DFT results

At the LC-ωPBE level, a near-interface C dangling bond with three Si neighbours in SiO2 on the polar 4H-SiC surfaces (0.8 Å into the 4H-SiC from interface 2, the C face, (000-1), of 4H-SiC against SiO2, total charge 0, reaction: C• + H2O → C-OH + H) (remark: one path at one site in one model; the released atom ends up bonded, not free; an end point may not be fully relaxed; the path dips below its start; not checked against measurements) shows a formation energy of the initial state from the neutral dangling bond and gas-phase H2O of -0.07 eV.